Compound & System & Theory & Remark & Infrared intensity (per cell, field normal to the surface) [km/mol] \\
\hline
amorphous SiO2 with 4.1 OH per nm² & band of the Si-O stretch of OH bonded to Si (the higher in wavenumber of 2 such; 2 modes per cell) at the reacting site after the step O-H* + Hf(NEtMe)4 → O-Hf(NEtMe)3* + HNEtMe, 1.5 nm² cell & r²SCAN+rVV10 & not checked against measurements; one small patch, and a learned potential made the glass; the product may have lower forms & 39 \\